DFT results

r2SCAN meta-GGA run on ScGa₃N₄(10-1) slab (No. 8) finished: surface energy γ = 1.66 J/m^2
r²SCAN+U+rVV10 run on Cs3MnCl5 (I4/mcm) (remark: the magnetic order is undecided) finished: net spin moment = 0.00 μ_B/atom
RPBE run on PrPt₂In₆Sn(105) slab (No. 139) finished: surface energy γ = 0.55 J/m^2
r2SCAN meta-GGA run on RhPd7 (R-3m) finished: bulk modulus B = 187 GPa
vdW-DF3-opt2 run on InGa₂Te₃ (No. 12) finished: net spin moment = 0.00 μ_B/atom
r2SCAN meta-GGA run on NaLiAg₂Ge₂ (No. 44) finished: volume = 19.3 Å³ per atom
G0W0@r²SCAN, before the exciton run on Ga₄SnO₈ (No. 12) finished: calculated G₀W₀ quasiparticle gap (excitonic effects neglected) = 4.80 eV
r²SCAN+rVV10 run on V₆PtGa (No. 200) (remark: the magnetic order is undecided) finished: maximum local moment m_max = 0.50 μB, μ_0M_s = 0.00 T, magnitude of the spin polarisation P at the Fermi energy = 0.00 %, ferromagnetic stabilization energy relative to the lowest competing magnetic order = -2 meV per magnetic atom
r²SCAN+rVV10 run on Cd2In2Se5 (R3m) finished: crystallographic density Dx = 5.66 g/cm³, decomposition energy ΔEd (compound minus competing phases) = 79 meV/atom, cohesive energy (E_coh) = 3.02 eV atom⁻¹, D(EF) = 0.03 per eV per atom
r2SCAN meta-GGA run on Ag₂MnGeTe₄ (No. 121) finished: volume = 31.4 Å³ per atom
HSE06+D3 run on SrSnS₃ (No. 62) finished: calculated direct band gap = 1.94 eV, calculated band gap in the presence of spin-orbit coupling = 1.63 eV, crystallographic density Dx = 4.64 g/cm³, decomposition energy ΔEd (compound minus competing phases) = -32 meV/atom
RPBE run on ZnTi₄N₃(10-10) slab (No. 194) finished: E_ads(O) from RPBE = -2.346 eV
r2SCAN meta-GGA run on TbO(OH) (No. 11) finished: interband spacing to the next-higher band at the electron band edge = 0.62 eV, minimum energy spacing between the highest and second-highest valence bands near the band edge = 0.37 eV, mh* along the lightest direction = 1.02 mₑ, hole effective mass in the heaviest direction = 10.52 mₑ, splitting between the spin-up and spin-down valence band maxima = 0.00 eV, VB1–VB2 splitting at the VBM = 0.47 eV
a search for hops corrected in HSE06 (with a learned potential, which alone relaxed some or all structures) run on Sm₂Mn₂O₇ (No. 227) (remark: here with no correction for the supercell's size) finished: HSE06 migration energy for three-dimensional vacancy-mediated O diffusion = 0.85 eV
r2SCAN meta-GGA run on Sc₂Hf₃N₄ (No. 164) finished: crystallographic density Dx = 9.84 g/cm³, decomposition energy ΔEd (compound minus competing phases) = 11 meV/atom, cohesive energy (E_coh) = 7.03 eV atom⁻¹, D(EF) = 0.34 per eV per atom
r2SCAN meta-GGA run on Sr₃Ag₂(310) slab (No. 127) (remark: on (310), with the saddle 0.30 eV below the gas) finished: energy barrier for dissociating gaseous N₂ on the surface (r²SCAN) = 0.00 eV
r²SCAN+U run on Y₂VSbO₇ (No. 74) finished: heat of formation = -3.00 eV atom⁻¹
r²SCAN+rVV10 run on YPS (No. 62) finished: crystallographic density Dx = 4.25 g/cm³, decomposition energy ΔEd (compound minus competing phases) = -61 meV/atom, cohesive energy (E_coh) = 5.50 eV atom⁻¹
r²SCAN+U+rVV10 run on ZnNi₉O₁₀ (No. 2) finished: heat of formation = -1.27 eV atom⁻¹
r2SCAN meta-GGA run on GdRhAl (No. 62) finished: volume = 19.4 Å³ per atom
HSE06, as a correction to r²SCAN+rVV10 run on Ag₂Al₂Te₃S(110) slab (No. 5) finished: IP (HSE06, most stable facet) = 5.79 eV, E_vac − EC (HSE06) = 3.54 eV
r2SCAN meta-GGA run on V5Ge3 (I4/mcm), no spin finished: crystallographic density Dx = 7.21 g/cm³, cohesive energy (E_coh) = 4.79 eV atom⁻¹, D(EF) = 0.532 per eV per atom
r²SCANh run on Ba₂Y₂O₅ (No. 12) finished: calculated E_gap = 4.13 eV
r2SCAN meta-GGA run on Y₂MgNi₂ (No. 127) finished: crystallographic density Dx = 5.25 g/cm³, decomposition energy ΔEd (compound minus competing phases) = 2 meV/atom, cohesive energy (E_coh) = 4.17 eV atom⁻¹, D(EF) = 0.72 per eV per atom